When VW$_{3}$S$_{4}$Te$_{4}$ (P3m1) is calculated with GGA-PBEsol (remark: doubtful), the largest spin moment on one atom is 0.516 μB. We ran GGA-PBEsol on the magnesium cadmium zinc oxide Mg$_{2}$CdZnO$_{4}$ (P3m1) (under biaxial strain of +2.4% in the (0001) plane, other dimensions fixed) and found that its lowest optical phonon at the zone centre (negative if imaginary) is 56.57 cm⁻¹. When the Fe-Pt-Ni compound FePtNi$_{14}$ (Amm2) is calculated with GGA-PBEsol, the magnetic moment is 0.72 μB per atom. When the Au-Cu-Ga compound Au$_{2}$CuGa (P4/mmm) is calculated with HSE06, the density of states within about 0.2 eV of the Fermi level is 0.215 states/eV per atom and the mean Fermi velocity is 13.62 10⁵ m/s. When the lutetium telluride LuTe (P-6m2) is calculated with HSE06 (remark: doubtful: it includes the strain energy of another functional's geometry), the formation energy is -1.29 eV per atom. We ran r²SCAN+D3(BJ) on the palladium tin telluride Pd$_{5}$SnTe$_{2}$ (I4/mmm) ((001)-plane biaxial strain: -1%) and found that its calculated band gap is 0.00 eV. We ran LDA on the strontium iron zinc oxide Sr$_{2}$FeZnO$_{6}$ (Fm-3m) (under 6 GPa) and found that its density of states within about 0.2 eV of the Fermi level is 0.483 states/eV per atom, its spin polarisation near the Fermi level is -65.14 % and its largest spin moment on one atom is 2.134 μB. We ran r²SCAN on BaLa2CdS5 (I4/mcm) (on the lattice of BaLa2ZnS5) and found that its calculated smallest direct gap is 1.525 eV. When Cd$_{3}$Mg$_{2}$S$_{4}$Se (Imm2) is calculated with GGA-PBEsol, the volume is 19.5 Å³ per atom. We ran RS-DDH on the lithium hafnium bromide Li$_{2}$HfBr$_{6}$ (P-31m) and found that its calculated smallest direct gap is 5.222 eV. We ran r²SCAN on ordered Hf$_{0.8}$Zr$_{0.2}$Mn (P4/mmm) (treated as non-magnetic) (remark: doubtful: it includes the strain energy of another functional's geometry) and found that its energy relative to the ferromagnetic start is 67.98 meV per Mn atom. When the barium scandium silver selenide BaScAgSe$_{3}$ (P2$_{1}$/m) is calculated with HSE06, the calculated band gap is 1.50 eV. When ReOF$_{4}$ (C2/c) is calculated with HISS, the magnetic moment is 0.17 μB per atom. When MoCl6 (P-31m) (at 1 GPa) is calculated with HSE06+D3, the calculated band gap is 1.86 eV. We ran LDA on hexagonal delafossite ScCuO$_{2}$ (uniaxial strain ε = +1.5% along [0001]) and found that its calculated band gap is 2.31 eV. As measured, unstrained ScCuO2 (phase not stated) has an optical gap of 3.3 eV. When Ca4HgTe4S (Immm) is calculated with LDA, the electron effective mass is 0.73 electron masses. When the Ir-Pb-Ga compound Ir$_{2}$PbGa$_{2}$ (P6$_{3}$/mmc) is calculated with GGA-PBEsol (remark: without LO-TO splitting), the highest zone-center phonon is 211 cm⁻¹. We ran r²SCAN on Pt3AuSn8 (R-3) (at 4.5 GPa) and found that its density of states within about 0.4 eV of the Fermi level is 0.460 states/eV per atom. When the barium iridium oxide Ba$_{3}$IrO$_{5}$ (Immm) is calculated with GGA-PBEsol, the lattice constant a is 3.860 Å, the lattice constant b is 6.141 Å, the lattice constant c is 12.44 Å, the density is 7.706 g/cm³ and the mean distance to the nearest neighbour is 2.258 Å. When the Fe-Pd-Ni compound Fe$_{2}$Pd$_{3}$Ni$_{3}$ (Pm) ((001)-plane biaxial strain: -1.5%) is calculated with GGA-PBEsol, the calculated band gap is 0.00 eV. We ran LDA on Cd$_{3}$ZnSeTe$_{3}$ (P3m1) and found that its calculated band gap is 0.34 eV. We ran SevenNet-0 (machine-learned potential) on the Ir-Ru compound Ir$_{5}$Ru$_{7}$ (P3m1) and found that its bulk modulus is 307 GPa. We ran GGA-PBEsol on the neptunium rhodium germanide NpRh$_{2}$Ge$_{2}$ (I4/mmm) ((110)-plane biaxial strain: +1%) and found that its strain normal to the (110) plane is -0.557 %. When the Fe-Co-Rh compound FeCo$_{2}$Rh (I-4m2) (with the lattice vectors of FeIr$_{2}$Rh) is calculated with LDA, the density of states within about 0.2 eV of the Fermi level is 1.433 states/eV per atom, the mean Fermi velocity is 2.329 10⁵ m/s, the spin polarisation near the Fermi level is -40.88 %, the largest spin moment on one atom is 2.771 μB, the magnetocrystalline anisotropy (positive for an easy axis) is 0.045 meV/atom and the magnetocrystalline anisotropy per volume (positive for an easy axis) is 0.557 MJ/m³.